Computed values

With BEEF-vdW against the same mixture relaxed again, we obtain for Mn4ZnC2 [Pnma, no. 62] (compare: mixture) a BEEF-vdW decomposition energy ΔEd (compound minus competing-phase mixture) of 30 meV atom⁻¹.

Calculations on a (0 0 1) slab of MgNi8Zn11Ge4 [Imm2, no. 44] with RPBE (remark: on the Ni2Zn side of (001), C next to Ni, O to Mg, Ni and Zn) yield a final-state energy EFS for CO2 dissociation (adjacent fragments, RPBE) of -0.10 eV.